Computed values

HSE06 run on polar orthorhombic HfO2 (Pca21, no. 29), W on the Hf site (W_Hf), charge 0, spin 1, about C1 symmetry, nucleus: Hf with 7 O at 2.03 to 2.25 Å, 3.48 Å from the atom with the most spin (remark: hardly checked against measurements for such a metal; the electron may be partly the host's own; the isotropic part lacks core polarization) finished: ¹⁷⁷Hf isotropic hyperfine parameter a_iso = 6.88 MHz, axial part (A∥ − A_iso)/2 of the ¹⁷⁷Hf hyperfine tensor = 0.32 MHz